{"formula": "CdCu3Y2", "sg": "P4mm", "xc": "PET-OMat-S (machine-learned potential)", "incompressibility [GPa]": 71}
{"formula": "Al2Ga3PSb4", "sg": "R3m", "xc": "DFT (r2SCAN)", "lowest Γ-point phonon frequency excluding acoustic modes (imaginary reported as negative) [cm^-1]": 36.36}
{"formula": "GeS2", "sg": "I-42d", "case": "+1.2% axial strain in the [110] direction", "xc": "DFT (r2SCAN)", "mean lateral strain ε_lat [%]": -0.291}
{"formula": "MnRuP4", "sg": "P2/m", "xc": "DFT (PBEsol)", "incompressibility [GPa]": 184}
{"formula": "PdPtRuTa", "sg": "Pmmm", "xc": "PET-MAD-S 1.6 (machine-learned potential)", "heat of formation [eV atom⁻¹]": -0.48}
{"formula": "Au2BaGa2", "sg": "I4/mmm", "case": "uniaxially strained by +2.25% along [001], zero transverse strain", "xc": "vdW-DF-C09", "density of electronic states g(E) within roughly 0.2 eV on either side of the Fermi level [states/eV per atom]": 0.583}
{"formula": "AgTiZr2", "sg": "P4/mmm", "xc": "hybrid DFT (HSE06)", "theoretical band-gap energy [eV]": 0.00}
{"formula": "ZrPt3Si2", "sg": "P6/mmm", "xc": "DFT (PBEsol)", "atomic volume [A^3/atom]": 15.9}
{"formula": "At2Br3Cl3IRb3", "sg": "Cm", "xc": "PET-MAD-S 1.6+D3(BJ) (machine-learned potential)", "remark": "without LO-TO splitting", "maximum zone-center phonon frequency (no LO-TO splitting) [cm^-1]": 234}
{"formula": "marcasite FeS2", "sg": "Pnnm", "case": "at 2 GPa", "xc": "DFT (PBEsol)", "theoretical lowest direct band-gap energy E_dir [eV]": 1.260}
{"formula": "HfO4Zr", "sg": "P-421m", "xc": "DFT (r2SCAN)", "lowest Γ-point phonon frequency excluding acoustic modes (imaginary reported as negative) [cm^-1]": 96.35, "average lattice thermal conductivity at 300 K [W/m·K]": 16.45, "in-plane (⊥ c) lattice thermal conductivity at 300 K [W/m·K]": 14.82, "c-axis component of the lattice thermal conductivity tensor at 300 K [W/m·K]": 19.70, "κl,avg (300 K, no isotope scattering) [W/m·K]": 16.57}
{"formula": "Ba3S6Sc2", "sg": "I4/mmm", "xc": "DFT (PBEsol)", "electron effective mass [mₑ]": 0.96}
{"formula": "Ga5In2Sb7", "sg": "R3m", "xc": "MACE-MPA-0+D3(BJ) (machine-learned potential)", "remark": "without LO-TO splitting", "maximum zone-center phonon frequency (no LO-TO splitting) [cm^-1]": 206}
{"formula": "As2MoNb", "sg": "Imm2", "xc": "DFT (r2SCAN)", "density of electronic states g(E) within roughly 0.2 eV on either side of the Fermi level [states/eV per atom]": 0.386, "Fermi-surface average of vF [10⁵ m/s]": 4.559, "isotropically averaged Drude plasma energy [eV]": 3.669, "direction-averaged resistivity scaling figure of merit (ρ0λ) [10⁻¹⁶ Ω m²]": 18.20}
{"formula": "chalcopyrite GeMgP2", "xc": "DFT-LDA", "atomic volume [A^3/atom]": 21.4}
{"formula": "Be4S2Se3Zn", "sg": "Imm2", "xc": "rVV10", "electron effective mass [mₑ]": 0.46}